Relaxed structures from a DFT study of the In vacancy at the P core of the 30° Shockley partial in InP (F-43m)

They can include metastable forms and reference structures, such as a clean host or a free molecule. Learned potentials proposed many of the starting structures, and made any amorphous part.

The defect in the dipole's cell (In287P288, charge -1), relaxed in r2SCAN:
575
Lattice="22.3452 -20.4671 0.9988 21.172 20.4671 -0.9253 0 0 16.707" pbc="T T T"
P 13.008 9.79 -0.413
In 27.537 7.239 -0.25
P 27.516 9.787 -0.251
In 15.433 10.618 -0.28
In 29.913 10.664 -0.331
P 15.47 13.191 -0.259
P 17.883 6.374 -0.232
P 25.139 6.377 -0.189
In 20.29 7.217 -0.193
P 20.282 9.778 -0.211
In 22.692 10.629 -0.203
P 22.706 13.186 -0.166
In 17.896 14.034 -0.178
In 25.116 14.046 -0.194
P 22.8 2.967 -0.102
In 25.194 3.824 -0.128
P 17.97 16.599 -0.085
P 25.152 16.595 -0.115
In 20.403 17.466 -0.061
In 15.697 0.362 0.022
In 22.926 0.413 0.041
P 20.529 -0.428 0.057
P 18.283 -3.821 0.221
In 20.681 -2.978 0.18
In 27.996 -2.996 0.245
In 13.539 -2.843 0.335
P 30.526 -7.234 0.393
P 32.968 -3.755 0.373
In 11.183 -6.498 0.504
In 32.946 -6.354 0.484
P 11.255 -4.007 0.541
P 13.367 -0.335 0.489
P 8.75 -7.272 0.631
In 6.382 -2.986 0.751
In 35.42 -3.023 0.804
P 6.423 -0.437 0.887
In 4.101 0.462 0.998
P 42.954 -0.439 1.1
P 35.722 -0.455 1.177
In 40.569 0.431 1.164
P 4.419 3.001 1.238
In 6.901 3.787 1.314
P 6.935 6.365 1.42
In 35.994 3.94 1.469
P 35.98 6.469 1.542
In 33.556 0.678 1.577
P 11.824 2.667 1.616
In 9.379 7.183 1.615
P 10.287 -0.464 1.693
P 33.571 3.159 1.694
P 14.225 6.329 1.744
In 31.143 7.297 1.717
P 31.136 9.832 1.741
In 11.795 10.647 1.66
In 14.123 3.721 1.792
P 28.757 6.404 1.837
In 16.629 7.192 1.841
P 16.648 9.768 1.816
In 26.309 10.644 1.843
P 19.161 2.968 1.948
In 28.787 3.857 1.879
P 21.514 6.373 1.902
In 23.918 7.227 1.895
P 23.904 9.782 1.883
In 19.064 10.617 1.876
P 19.096 13.182 1.911
P 26.321 13.194 1.877
In 21.513 14.04 1.931
P 26.414 2.97 1.968
In 21.56 3.815 1.971
P 21.579 16.599 2.021
In 24.001 17.468 1.998
P 24.184 -0.441 2.128
P 31.391 -0.432 2.094
In 19.285 0.414 2.142
In 26.574 0.42 2.103
In 21.957 -16.617 2.241
P 16.903 -0.421 2.184
P 19.537 -17.478 2.284
P 22.013 -14.058 2.331
In 24.438 -13.213 2.338
In 21.991 -6.385 2.344
P 21.926 -3.832 2.271
In 17.058 -2.96 2.312
In 24.333 -2.994 2.28
In 17.223 -13.166 2.386
P 24.451 -10.65 2.372
P 17.205 -10.624 2.425
In 19.616 -9.777 2.375
In 26.877 -9.814 2.418
P 19.581 -7.228 2.363
P 26.863 -7.245 2.39
P 14.676 -3.822 2.434
P 29.251 -3.829 2.369
In 31.68 -2.996 2.424
In 29.286 -6.403 2.465
In 14.742 -6.35 2.456
In 10.007 -2.901 2.484
P 31.725 -10.692 2.561
In 12.375 -9.789 2.568
P 12.357 -7.257 2.618
P 34.162 -7.23 2.601
In 7.552 -6.391 2.722
In 36.598 -6.423 2.819
P 7.613 -3.856 2.78
In 8.029 0.334 2.762
P 36.651 -3.845 2.905
In 39.102 -3.014 3.001
P 2.983 -0.44 3.099
P 39.3 -0.448 3.22
In 0.605 0.434 3.154
In 36.946 0.482 3.296
P 8.15 2.883 3.376
P 37.108 3.023 3.553
In 10.655 3.629 3.609
P 10.588 6.261 3.71
In 34.782 7.285 3.656
In 32.322 3.951 3.803
P 32.362 6.475 3.796
In 12.99 7.174 3.804
P 13.004 9.768 3.765
In 29.921 10.677 3.834
P 15.467 2.934 3.916
P 17.869 6.351 3.94
In 27.535 7.251 3.926
P 27.522 9.799 3.922
In 15.424 10.616 3.891
P 15.457 13.193 3.918
P 29.987 3.006 3.984
In 17.875 3.777 4.007
In 25.189 3.829 4.045
P 25.141 6.382 3.983
In 20.278 7.205 3.982
P 20.281 9.77 3.964
In 22.693 10.63 3.974
P 22.721 13.19 4.009
In 17.884 14.032 3.996
In 25.134 14.059 3.976
P 22.8 2.968 4.065
P 17.948 16.598 4.09
P 25.211 16.616 4.059
In 20.379 17.459 4.113
P 27.781 -0.451 4.218
P 13.043 -0.443 4.201
P 20.567 -0.438 4.21
In 15.458 0.361 4.194
In 22.949 0.415 4.198
In 30.136 0.471 4.158
P 23.139 -17.475 4.328
In 25.575 -16.623 4.333
In 18.36 -16.6 4.383
P 25.636 -14.061 4.43
In 20.814 -13.196 4.424
P 23.21 -7.238 4.439
P 18.305 -3.836 4.387
P 25.571 -3.843 4.387
In 20.698 -2.987 4.352
In 27.987 -3.006 4.433
P 18.395 -14.047 4.467
In 28.074 -13.233 4.494
P 28.091 -10.661 4.518
P 20.816 -10.64 4.462
In 16.001 -9.78 4.525
In 23.234 -9.797 4.456
P 15.967 -7.241 4.522
In 18.366 -6.38 4.455
In 25.628 -6.404 4.467
In 13.481 -2.887 4.53
P 13.599 -10.652 4.621
In 30.521 -9.821 4.63
P 30.524 -7.236 4.575
P 32.971 -3.767 4.574
In 32.948 -6.367 4.669
In 11.113 -6.312 4.671
P 11.062 -3.755 4.688
P 8.737 -7.252 4.799
In 6.468 -2.982 4.896
In 35.422 -3.012 4.995
P 6.768 -0.429 4.967
In 4.338 0.42 5.125
P 42.867 -0.444 5.272
In 40.487 0.435 5.338
P 35.694 -0.439 5.363
P 4.459 2.979 5.405
In 6.923 3.787 5.436
P 6.941 6.361 5.58
In 35.984 3.935 5.677
P 35.975 6.465 5.741
In 9.384 7.166 5.759
In 11.796 10.641 5.833
In 33.534 0.679 5.89
P 11.834 2.836 5.889
P 33.558 3.162 5.892
P 14.22 6.338 5.926
In 31.134 7.303 5.895
P 31.13 9.836 5.907
In 14.242 3.753 5.989
P 28.749 6.407 6.01
In 16.637 7.193 6.012
P 16.645 9.766 5.987
In 19.064 10.616 6.047
In 26.305 10.63 6.019
P 19.163 2.966 6.11
P 26.397 2.969 6.14
In 21.566 3.811 6.141
In 28.768 3.862 6.075
P 21.515 6.369 6.075
In 23.919 7.22 6.072
P 23.9 9.775 6.059
P 19.096 13.181 6.08
P 26.305 13.179 6.059
In 21.515 14.041 6.099
In 24.002 17.48 6.149
P 16.924 -0.433 6.241
P 21.582 16.601 6.182
P 24.15 -0.448 6.304
P 31.361 -0.446 6.28
In 19.311 0.411 6.263
In 26.53 0.418 6.281
In 21.941 -16.615 6.419
P 19.517 -17.478 6.464
P 22.003 -14.058 6.507
In 24.427 -13.206 6.513
P 24.445 -10.646 6.548
P 19.577 -7.233 6.547
In 21.987 -6.391 6.525
P 21.92 -3.838 6.454
In 17.082 -2.971 6.463
In 24.326 -2.999 6.459
In 12.21 0.31 6.476
In 17.218 -13.169 6.572
P 17.201 -10.626 6.612
In 19.612 -9.782 6.557
In 26.872 -9.814 6.596
P 26.859 -7.247 6.568
In 14.757 -6.402 6.618
In 29.281 -6.408 6.647
P 14.708 -3.869 6.561
P 29.242 -3.834 6.553
In 31.672 -3.006 6.623
P 31.729 -10.707 6.731
In 12.374 -9.803 6.702
P 12.355 -7.269 6.698
P 34.161 -7.237 6.784
In 7.537 -6.435 6.906
In 9.953 -3.086 6.911
In 36.591 -6.412 7
P 7.542 -3.898 6.999
P 36.639 -3.834 7.099
In 39.092 -3.01 7.183
P 3.007 -0.425 7.173
In 7.72 0.415 7.213
In 0.616 0.433 7.26
P 39.273 -0.447 7.413
In 36.904 0.464 7.541
P 8.1 2.947 7.572
P 37.097 3.011 7.749
P 9.979 -0.621 7.75
In 34.764 7.311 7.848
In 10.589 3.697 7.904
P 10.576 6.296 7.892
P 13.004 9.773 7.943
In 32.316 3.961 8.012
P 32.348 6.49 7.97
In 12.994 7.185 7.993
In 29.911 10.652 8.012
P 15.541 2.96 8.121
P 17.886 6.377 8.117
In 27.535 7.235 8.113
P 20.282 9.777 8.141
P 27.513 9.783 8.102
In 15.428 10.616 8.065
P 15.465 13.191 8.087
P 22.796 2.964 8.245
P 29.977 3.005 8.153
In 17.943 3.817 8.188
In 25.191 3.819 8.233
P 25.137 6.373 8.162
In 20.298 7.217 8.159
In 22.693 10.627 8.151
P 22.703 13.184 8.186
In 17.893 14.033 8.169
In 25.113 14.041 8.155
P 25.14 16.593 8.236
In 30.091 0.464 8.325
P 17.967 16.597 8.256
In 20.398 17.466 8.283
P 27.735 -0.451 8.375
P 20.526 -0.432 8.389
In 15.854 0.418 8.377
In 22.924 0.41 8.382
P 23.143 -17.478 8.491
In 25.58 -16.625 8.487
In 20.69 -2.982 8.531
P 13.519 -0.481 8.54
In 18.341 -16.607 8.568
P 18.392 -14.053 8.648
P 25.636 -14.064 8.594
In 20.808 -13.202 8.604
P 20.816 -10.647 8.64
In 23.231 -9.801 8.636
P 23.208 -7.244 8.617
In 18.358 -6.378 8.634
In 25.624 -6.407 8.644
P 18.291 -3.828 8.566
P 25.563 -3.848 8.563
In 27.974 -2.999 8.612
In 28.075 -13.242 8.658
P 28.091 -10.669 8.69
In 15.989 -9.778 8.712
P 15.954 -7.234 8.716
In 13.564 -3.025 8.671
P 13.574 -10.613 8.802
In 30.521 -9.83 8.799
P 30.524 -7.245 8.751
In 11.186 -6.548 8.843
In 32.946 -6.36 8.847
P 32.977 -3.767 8.756
P 11.233 -4.044 8.861
P 8.744 -7.282 8.975
In 6.367 -3.003 9.091
In 35.419 -2.938 9.187
P 6.408 -0.444 9.219
In 4.078 0.461 9.335
P 42.942 -0.438 9.43
In 40.551 0.427 9.488
P 35.589 -0.388 9.57
P 4.417 2.998 9.59
In 6.885 3.813 9.651
P 6.925 6.378 9.769
In 35.925 3.908 9.864
P 35.971 6.449 9.91
P 9.986 -0.64 9.997
In 9.372 7.176 9.957
In 11.795 10.646 10.014
P 11.886 2.913 10.072
P 33.52 3.133 10.052
P 14.238 6.369 10.107
In 31.134 7.312 10.076
P 31.132 9.846 10.091
In 14.298 3.799 10.185
P 28.758 6.394 10.193
In 16.657 7.211 10.196
P 16.651 9.779 10.165
P 23.904 9.78 10.237
In 19.069 10.623 10.227
In 26.31 10.637 10.199
P 26.311 13.187 10.231
P 19.176 2.972 10.304
P 26.416 2.969 10.325
In 21.579 3.816 10.328
In 28.802 3.841 10.275
P 21.52 6.374 10.257
In 23.925 7.224 10.253
P 19.095 13.187 10.26
In 21.513 14.043 10.283
P 31.257 -0.459 10.385
P 21.574 16.602 10.369
In 23.994 17.47 10.351
P 16.95 -0.424 10.543
P 24.159 -0.446 10.48
In 12.257 0.405 10.547
In 19.342 0.42 10.496
In 26.545 0.417 10.465
P 19.527 -17.484 10.634
In 21.945 -16.621 10.59
P 21.922 -3.838 10.626
In 24.327 -2.998 10.636
P 22.006 -14.063 10.682
In 17.208 -13.178 10.75
In 24.43 -13.217 10.688
P 24.443 -10.656 10.724
In 19.612 -9.786 10.731
P 26.851 -7.255 10.742
P 19.58 -7.236 10.717
In 21.988 -6.391 10.699
P 29.223 -3.848 10.724
In 17.097 -2.973 10.664
In 33.497 0.666 10.683
P 17.202 -10.632 10.786
In 26.867 -9.82 10.768
In 14.754 -6.382 10.82
In 29.27 -6.412 10.816
P 14.707 -3.837 10.798
In 31.637 -2.971 10.77
P 31.726 -10.701 10.91
In 12.377 -9.793 10.927
In 9.982 -3.095 10.851
P 12.358 -7.255 10.975
P 34.164 -7.234 10.959
In 7.544 -6.426 11.075
P 7.568 -3.882 11.135
In 36.598 -6.415 11.166
In 7.839 0.42 11.162
P 36.663 -3.845 11.25
In 39.114 -3.015 11.352
P 2.979 -0.438 11.445
In 0.596 0.433 11.491
P 39.36 -0.46 11.562
In 36.978 0.385 11.644
P 8.143 2.926 11.732
P 37.1 2.963 11.903
In 34.775 7.294 12.015
In 10.619 3.697 12.129
P 10.581 6.298 12.072
P 13.005 9.775 12.121
In 32.373 4 12.173
P 32.348 6.522 12.156
In 12.998 7.189 12.184
In 15.429 10.618 12.246
In 29.926 10.68 12.194
P 15.518 2.965 12.318
P 30.037 2.972 12.339
P 17.882 6.37 12.299
P 25.149 6.381 12.341
In 20.294 7.217 12.339
In 27.547 7.249 12.285
P 20.285 9.779 12.318
P 27.527 9.799 12.279
In 22.698 10.635 12.328
P 15.461 13.19 12.263
In 25.134 14.06 12.335
P 22.811 2.97 12.427
In 17.934 3.804 12.379
In 25.204 3.826 12.408
P 22.72 13.195 12.363
In 17.887 14.03 12.352
P 17.955 16.593 12.443
P 25.203 16.619 12.413
In 30.12 0.397 12.517
In 20.382 17.459 12.468
P 27.738 -0.453 12.58
P 20.581 -0.435 12.58
In 15.645 0.413 12.6
In 22.966 0.418 12.567
P 23.134 -17.476 12.674
In 18.326 -16.618 12.732
In 25.566 -16.621 12.685
P 25.558 -3.85 12.742
P 18.316 -3.838 12.747
In 20.709 -2.986 12.712
P 18.394 -14.061 12.82
P 25.631 -14.06 12.78
In 20.808 -13.204 12.778
In 28.063 -13.223 12.849
P 20.814 -10.647 12.817
In 23.231 -9.802 12.811
P 23.205 -7.244 12.795
In 18.373 -6.384 12.811
In 25.623 -6.409 12.821
In 27.97 -3.002 12.786
P 13.211 -0.402 12.795
P 28.09 -10.653 12.867
In 16.003 -9.775 12.886
P 15.971 -7.233 12.894
P 30.53 -7.225 12.919
P 32.989 -3.735 12.906
In 13.483 -2.945 12.871
P 13.603 -10.64 12.981
In 30.519 -9.806 12.972
In 11.122 -6.322 13.041
In 32.95 -6.331 13.014
P 11.062 -3.747 13.071
P 8.741 -7.245 13.158
In 6.459 -2.991 13.274
In 35.459 -2.985 13.347
P 6.747 -0.434 13.363
In 4.31 0.423 13.491
In 33.599 0.66 13.492
P 42.896 -0.447 13.626
In 40.52 0.431 13.684
P 35.844 -0.474 13.781
P 4.449 2.981 13.756
In 6.904 3.8 13.829
P 6.934 6.375 13.929
In 35.963 3.919 14.005
P 35.986 6.457 14.085
In 9.366 7.21 14.121
P 33.579 3.108 14.225
In 11.795 10.657 14.188
P 11.828 2.876 14.301
P 14.224 6.349 14.292
In 31.135 7.318 14.258
P 16.648 9.772 14.343
P 31.132 9.851 14.274
In 14.25 3.766 14.394
In 28.807 3.843 14.4
P 21.521 6.375 14.433
P 28.759 6.397 14.368
In 16.642 7.2 14.377
In 23.925 7.225 14.426
P 23.903 9.779 14.414
In 19.066 10.619 14.405
In 26.308 10.635 14.374
P 19.098 13.184 14.437
P 26.307 13.182 14.415
P 19.178 2.974 14.484
P 26.422 2.972 14.503
In 21.578 3.817 14.503
In 21.516 14.044 14.457
P 21.583 16.604 14.54
In 24.004 17.481 14.514
P 16.955 -0.434 14.65
P 31.495 -0.376 14.598
In 19.334 0.422 14.64
P 24.165 -0.442 14.682
In 26.55 0.42 14.658
P 19.522 -17.48 14.806
In 21.94 -16.614 14.769
P 21.924 -3.835 14.816
In 17.078 -2.978 14.817
In 24.33 -2.995 14.817
P 22.008 -14.057 14.859
In 17.22 -13.17 14.92
In 24.43 -13.204 14.869
P 24.449 -10.644 14.901
In 19.616 -9.78 14.912
P 19.581 -7.23 14.905
P 26.866 -7.242 14.919
In 21.99 -6.388 14.881
P 14.69 -3.822 14.942
P 29.258 -3.821 14.891
In 31.673 -2.919 14.926
P 17.206 -10.625 14.968
In 26.876 -9.809 14.951
In 14.751 -6.36 14.98
In 29.288 -6.392 14.99
P 31.723 -10.674 15.076
In 12.375 -9.787 15.059
P 12.358 -7.252 15.069
P 34.163 -7.223 15.127
In 12.167 0.404 15.101
In 7.54 -6.43 15.271
In 9.955 -3.051 15.325
In 36.602 -6.429 15.352
P 7.551 -3.896 15.361
P 36.666 -3.862 15.44
In 39.11 -3.011 15.54
P 3.008 -0.425 15.547
In 0.618 0.434 15.626
In 7.732 0.447 15.605
P 39.359 -0.456 15.784
In 37.004 0.464 15.843
P 8.124 2.979 15.923
P 37.124 3.011 16.077
P 9.955 -0.61 16.166
P 10.565 6.362 16.228
In 34.772 7.318 16.176
In 32.356 3.948 16.288
P 32.363 6.481 16.325
In 10.625 3.776 16.372
In 12.992 7.203 16.363
P 15.528 2.943 16.489
P 30.012 3.008 16.51
In 30.185 0.464 16.626
In 17.91 3.809 16.55
P 27.815 -0.44 16.744
P 23.142 -17.475 16.844
In 25.579 -16.624 16.849
In 18.362 -16.603 16.913
P 25.639 -14.061 16.949
P 25.581 -3.838 16.918
P 18.404 -14.05 16.997
In 20.818 -13.196 16.957
In 28.081 -13.243 17.026
P 28.094 -10.667 17.045
P 20.824 -10.641 16.994
In 23.24 -9.795 16.99
P 23.218 -7.238 16.971
In 18.355 -6.368 16.988
In 25.635 -6.399 16.996
In 15.989 -9.763 17.058
P 15.951 -7.221 17.066
P 13.577 -10.608 17.153
In 30.521 -9.82 17.158
